Q: What does r²SCAN+rVV10 give for TaO2(100) (P4_2/mnm) deposited on MgI2(01-11) (P-3m1), fit 3?
A: The minimum interfacial distance is 1.95 Å and the interfacial dipole shift is -0.125 eV.

Task: estimate the r²SCAN+rVV10 with HSE06 band edges result for the HfO2(110) (Pca2_1)/ZnSe(110) (F-43m) heterojunction.
Answer: ΔEv (HfO2 relative to ZnSe) -2.43 eV and ΔEc (HfO2 relative to ZnSe) 1.27 eV

Task: estimate the r²SCAN+rVV10 result for I41/amd ZrSiO4(100) on P3121 BaZnO2(10-10).
Answer: work of separation 1.68 J m-2, minimum interfacial distance 2.00 Å and interfacial dipole shift 2.31 eV

Task: estimate the r²SCAN+rVV10 result for Fm-3m Pt(100) on Fm-3m BaS(100) (remark: this method failed a lab check: work of separation).
Answer: work of separation 1.60 J m-2

Task: estimate the r²SCAN with HSE06 band edges result for a Hf3Si2 contact to In2AsP(110) (remark: this method failed a lab check: a barrier's change between two contacts on one III–V crystal; this method failed a lab check: a barrier's change between two nitrides or other such compounds on Si or Ge).
Answer: φBn -0.00266 eV and φBp 0.753 eV

Q: What does r²SCAN+rVV10 give for BaSnO3(100) (Pm-3m) deposited on PdS(001) (P4_2/m)?
A: The work of separation is 1.19 J m-2, the minimum interfacial distance is 2.09 Å and the interfacial dipole shift is -0.675 eV.

Task: estimate the r²SCAN+rVV10 with HSE06 band edges result for the Y4C5(010) (Pbam)/Li2Se(111) (Fm-3m) interface (remark: this method failed a lab check: a barrier's change between two metals on one substrate).
Answer: φBn 1.39 eV and φBp 2.29 eV

Q: What does r²SCAN+rVV10 give for Fe(110) on Hf-ended SrHfO3(101) (orthorhombic perovskite structure)?
A: The interface distance d_int is 2.10 Å.

Q: What does HSE06 with spin–orbit coupling give for Al0.625Ga0.375N/Al0.5625Ga0.4375N on GaN(0001) (remark: this method failed a lab check: barrier for holes)?
A: The ΔEv (Al0.625Ga0.375N relative to Al0.5625Ga0.4375N) is 0.00459 eV.

Task: estimate the r²SCAN+rVV10 with HSE06 band edges result for the KBr(100) (Fm-3m)/Ba2NF(10-14) (R-3m) heterojunction.
Answer: ΔEv (KBr relative to Ba2NF) -3.98 eV and ΔEc (KBr relative to Ba2NF) -0.302 eV

Task: estimate the r²SCAN+rVV10 with HSE06 band edges result for P42/mnm MgSb2O6(001) on P43212 ZnP2(001).
Answer: ΔEv (MgSb2O6 relative to ZnP2) -1.70 eV and ΔEc (MgSb2O6 relative to ZnP2) -0.557 eV

Q: What does r²SCAN+rVV10 with HSE06 band edges give for the SiO2(001) (P4_12_12)/AlF3(01-12) (R-3c) heterojunction?
A: The ΔEv (SiO2 relative to AlF3) is 2.02 eV and the ΔEc (SiO2 relative to AlF3) is -1.17 eV.

Q: What does HSE06 give for Si2H2Se3 (P6_1, #169)?
A: The theoretical band gap Eg is 3.84 eV.

Task: estimate the r²SCAN+rVV10 result for Al(100) (Fm-3m) deposited on AgScO2(01-12) (R-3m) (remark: this method failed a lab check: work of separation).
Answer: work of separation 1.84 J m-2

Task: estimate the r²SCAN+rVV10 result for RbF(100) (Fm-3m) deposited on LaCuO2(01-12) (R-3m).
Answer: work of separation 0.563 J m-2, minimum interfacial distance 2.63 Å and interfacial dipole shift -1.98 eV

Q: What does r²SCAN+rVV10 give for Cs2O(0001) (R-3m) deposited on Sr4As2O(101) (I4/mmm), fit 2?
A: The work of separation is 0.489 J m-2, the minimum interfacial distance is 2.28 Å and the interfacial dipole shift is -1.62 eV.